crystal; system; method; remark; onset of the O K-edge absorption (where the cross-section reaches 0.25 Mb) [eV]; centroid of the O K-edge absorption (over 528 to 548 eV) [eV]; peak energy of the O K-edge absorption (1st of 3 peaks) [eV]; peak energy of the O K-edge absorption (2nd of 3 peaks) [eV]; peak energy of the O K-edge absorption (3rd of 3 peaks) [eV]
amorphous InGaZnO4; "O atom (neighbours Ga at 1.90 Å (which has 4 O), Ga at 1.90 Å (4 O), Zn at 2.09 Å (4 O), Zn at 2.20 Å (5 O); 2.72 Å from the defect) at an O vacancy (charge +2; the missing O was bonded to 1 Ga and 3 Zn; nearest metals Zn at 2.1 Å, Zn at 2.6 Å, Zn at 2.7 Å, Ga at 2.9 Å and In at 3.5 Å), 1 eV broadening, energy scale calibrated to ZnO's measured peak"; r2SCAN with a full core hole; "such values missed their lab check; a learned potential made the glass"; 531.82; 538.92; 535.3; 538.4; 543.1